Simulation summary

[r2SCAN + dilute-defect thermodynamics] Pd2Si (P-62m), 0.2 at.% excess Pd (remark: this method missed its lab check on diffusion in compounds; the crystal distorts easily, so it may depend on the cell): Q_eff (Pd vacancy, ∥ c, 300 °C), formation plus migration = 2.21 eV, Q_eff (Si vacancy, ∥ c, 300 °C), formation plus migration = 0.43 eV, c-axis effective activation energy for diffusion mediated by Pd interstitials at 300 °C, E_f + Em = 1.55 eV, c-axis effective activation energy for diffusion mediated by Si interstitials at 300 °C, E_f + Em = 1.56 eV